Crystal & Case & Functional & Remark & Result \\
\hline
the reaction chd* → cyclo[CH2CHCHCHCHCH]* + H* on Ru(0001) precovered with 1.3 dmpd per nm² & 1.59 nm² cell, chd: 1,3-cyclohexadiene, dmpd: 2,4-dimethylpentadienyl & harmonic transition-state theory on RPBE//rev-vdW-DF2 & may be too fast, as any rise to the separated fragments isn't counted & base-10 logarithm of the forward reaction rate constant in s⁻¹ at 200 °C 10.8; base-10 logarithm of the forward reaction rate constant in s⁻¹ at 300 °C 11.2; base-10 logarithm of the forward reaction rate constant in s⁻¹ at 400 °C 11.4 \\
H loss from adsorbed cyclopentadienyl to give cyclo[CCHCHCHCH]* and H* on Rh(100) & - & harmonic transition-state theory on rev-vdW-DF2 & this method missed its lab check on barriers & base-10 logarithm of the forward reaction rate constant in s⁻¹ at 200 °C 0.3; base-10 logarithm of the forward reaction rate constant in s⁻¹ at 300 °C 2.5; base-10 logarithm of the forward reaction rate constant in s⁻¹ at 400 °C 4.1; log10 of the backward rate constant in site⁻¹ s⁻¹ at 300 °C and unit coverages 8.4 \\
reaction Al(CH3)2(Cp)* → Al(CH3)(Cp)* + CH3* on Al/Cu-terminated θ-CuAl2(101) & - & harmonic transition-state theory on RPBE//rev-vdW-DF2 & - & base-10 logarithm of the forward reaction rate constant in s⁻¹ at 200 °C 9.4; base-10 logarithm of the forward reaction rate constant in s⁻¹ at 300 °C 9.9; base-10 logarithm of the forward reaction rate constant in s⁻¹ at 400 °C 10.3; log10 of the backward rate constant in site⁻¹ s⁻¹ at 300 °C and unit coverages 8.5; log10 of the reactive sticking probability at 300 °C -8.0 \\
dissociation of adsorbed SiCl3OH into adsorbed SiCl3 and OH on Si-terminated Mo3Si(110) with 11.8 preadsorbed O atoms per nm² & surface cell area 1.35 nm² & harmonic transition-state theory on rev-vdW-DF2 & this method missed its lab check on clean surfaces' barriers; the surface itself rearranges; it may split as it lands; the layer has a lower arrangement that the search missed; only an estimate, as no saddle converged & base-10 logarithm of the forward reaction rate constant in s⁻¹ at 200 °C -7.2; base-10 logarithm of the forward reaction rate constant in s⁻¹ at 300 °C -3.6; base-10 logarithm of the forward reaction rate constant in s⁻¹ at 400 °C -1.1 \\
reaction Ti(N(CH3)2)Cl* → Ti(N(CH3)2)* + Cl* on Si/Ti-terminated Ti5Si3(0001) & - & harmonic transition-state theory on RPBE//rev-vdW-DF2 & the program warned about an electronic state & base-10 logarithm of the forward reaction rate constant in s⁻¹ at 200 °C 7.7; base-10 logarithm of the forward reaction rate constant in s⁻¹ at 300 °C 8.5; base-10 logarithm of the forward reaction rate constant in s⁻¹ at 400 °C 9.1; log10 of the backward rate constant in site⁻¹ s⁻¹ at 300 °C and unit coverages 7.7 \\
reaction Al(N(CH3)2)Cl2* → Al(N(CH3)2)Cl* + Cl* on Al/Cu-terminated η2-CuAl(001) (axes b < c < a) & - & harmonic transition-state theory on r2SCAN+rVV10//rev-vdW-DF2 & the same calculation in rev-vdW-DF2 missed its lab check on barriers & base-10 logarithm of the forward reaction rate constant in s⁻¹ at 200 °C 6.4; base-10 logarithm of the forward reaction rate constant in s⁻¹ at 300 °C 7.5; base-10 logarithm of the forward reaction rate constant in s⁻¹ at 400 °C 8.3; log10 of the backward rate constant in site⁻¹ s⁻¹ at 300 °C and unit coverages 8.4; log10 of the reactive sticking probability at 300 °C 0.0 \\
dissociation step *W(CH3)2(CH) → *W(CH3)(CH) + *CH3 on the (110) facet of W & - & harmonic transition-state theory on rev-vdW-DF2 & this method missed its lab check on barriers; an earlier saddle may be higher & base-10 logarithm of the forward reaction rate constant in s⁻¹ at 200 °C 6.9; base-10 logarithm of the forward reaction rate constant in s⁻¹ at 300 °C 8.0; base-10 logarithm of the forward reaction rate constant in s⁻¹ at 400 °C 8.7; log10 of the backward rate constant in site⁻¹ s⁻¹ at 300 °C and unit coverages 5.8 \\
MoBr4* → MoBr3* + Br* on Mo(110) precovered with 3.6 C2H5/nm² & surface cell area 1.12 nm² & harmonic transition-state theory on rev-vdW-DF2 & this method missed its lab check on clean surfaces' barriers; an adsorbed state may be short-lived; the saddle has no imaginary mode on a rigid slab; an earlier saddle may be higher; may be too fast, as any rise to the separated fragments isn't counted; further bonds break past the saddle & base-10 logarithm of the forward reaction rate constant in s⁻¹ at 200 °C 9.8; base-10 logarithm of the forward reaction rate constant in s⁻¹ at 300 °C 10.3; base-10 logarithm of the forward reaction rate constant in s⁻¹ at 400 °C 10.7 \\